Computed values

[r2SCAN+U] Sr12Co10O27 (P1): density = 5.13 g/cm³, energy above competing phases = 42 meV/atom, states at Fermi level = 0.13 per eV per atom